HfZr3O4S2Te2 (space group P1, triclinic)
functional: DFT-PBE
remark: doubtful: it includes the strain energy of another functional's geometry
mixing energy relative to Zr2O2STe and Hf2O2STe in the P21 structure: -1.581 meV per atom

HfZrO2STe (space group P21, monoclinic)
functional: DFT-PBE
remark: doubtful: it includes the strain energy of another functional's geometry
mixing energy relative to Zr2O2STe and Hf2O2STe in the P21 structure: -0.483 meV per atom